DFT results

[SevenNet-l3i5 (machine-learned potential)] Ti4CrMoNi2 in P4/mmm, tetragonal: bulk modulus = 168 GPa
[GGA-PBEsol] Sr3SnSe in Pm-3m, cubic: bulk modulus = 31 GPa